Computed values

An O atom (bonded to 3 In; 3.95 Å from the defect) at interstitial H (charge -1; as a hydroxyl; nearest metals Zn at 2.4 Å, Zn at 2.4 Å, Ga at 2.6 Å, In at 2.9 Å and In at 3.5 Å) in low-density amorphous InGaZnO<sub>4</sub> (5.24 g/cm³) was studied in HSE06 on r2SCAN geometries (remark: such values missed their lab check; a learned potential made the glass; it may ionize in a larger cell; metals trap two of the electrons, and in HSE06 such forms are almost never as stable as charge +1), where its quadrupole coupling C_Q of ¹⁷O equals 4.85 MHz.

An O atom (bonded to 2 In and 2 Zn; 2.52 Å from the defect) at interstitial H (charge +1; as a hydroxyl; nearest metals Zn at 2.3 Å, Zn at 2.4 Å, Zn at 2.4 Å, In at 2.5 Å and Ga at 3.0 Å) in a-InGaZnO (In:Ga:Zn = 4:2:3) was studied in LAK on r2SCAN geometries (remark: such values missed their lab check; a learned potential made the glass), where its quadrupole coupling C_Q of ¹⁷O equals 2.80 MHz.

An O atom (bonded to 1 In, 1 Ga and 1 Zn; 2.76 Å from the defect) at an O vacancy holding one H (charge +1; as H on metal; the missing O was bonded to 2 In, 1 Ga and 1 Zn; nearest metals In at 2.1 Å, Zn at 2.2 Å, In at 2.2 Å, Ga at 2.5 Å and Zn at 3.0 Å) in a-InGaZnO (In:Ga:Zn = 2:1:1) was studied in HSE06 on r2SCAN geometries (remark: such values missed their lab check; a learned potential made the glass), where its quadrupole coupling C_Q of ¹⁷O equals 6.03 MHz.

Within r2SCAN meta-GGA, an O atom (bonded to 1 In and 2 Ga; 3.96 Å from the defect) at interstitial H (charge -1; as H on metal; nearest metals In at 1.7 Å, In at 3.1 Å, In at 3.2 Å, Ga at 3.4 Å and Ga at 3.5 Å) in amorphous In-Ga-Zn oxide (In:Ga:Zn = 2:2:1) (remark: such values missed their lab check; a learned potential made the glass; usually not the lowest form at this charge; includes a lasting rearrangement of the glass; the sign means little, as η is near 1) is found to have a quadrupole coupling C_Q of ¹⁷O of -4.21 MHz and a field-gradient asymmetry η of 0.90.

Within r2SCAN meta-GGA, an O atom (bonded to 3 Ga at 1.81 to 2.04 Å) in amorphous In-Ga-Zn oxide (In:Ga:Zn = 1:2:1) (defect-free, quenched sample 2) (remark: such values missed their lab check; a learned potential made the glass) is found to have a quadrupole coupling C_Q of ¹⁷O of 5.51 MHz and a field-gradient asymmetry η of 0.48.